compound & space group & method & result \\
\hline
YGdCs$_2$S$_4$ & #164 & r²SCAN+rVV10 shifted to the HSE06 gap & ordinary index n$_o$ at 589 nm (E ⊥ c) 2.31; refractive index n$_c$ at 589 nm 2.24 \\
V3BrCl7 & Cm & r²SCAN+U+rVV10 shifted to the HSE06 gap & real part of the refractive index at 589 nm with the electric field 6° off the a axis 1.56; refractive index along the b axis at 589 nm 1.74; index of refraction at 589 nm almost perpendicular to the ab-plane 2.00 \\
In$_5$Br$_4$Cl & #166 & r²SCAN+rVV10 shifted to the HSE06 gap & ordinary index n$_o$ at 589 nm (E ⊥ c) 2.76; refractive index n$_c$ at 589 nm 2.74 \\
DyTbTl$_2$Se$_4$ & #10 & r²SCAN+rVV10 shifted to the HSE06 gap & refractive index along the b axis at 589 nm 2.94; refractive index at 589 nm for light polarized along a 2.94; index of refraction at 589 nm for light polarized perpendicular to the ab-plane 3.06 \\